We ran HSE06 on ScInAlN3 (P3m1) (-2.4% axial strain in the [0001] direction) and found that its calculated band gap is 2.06 eV.

We ran HISS on La6Co2Pt (P-31m) (on the lattice of La6Co2Ni) and found that its calculated band gap is 0.00 eV.

We ran HSE06+D3(BJ) on BiSe2 (P-1) (at 1 gigapascals) and found that its calculated band gap is 0.82 eV.

We ran GW (G0W0 from PBEsol) on MnCo (Pm-3m) and found that its calculated band gap is 0.00 eV.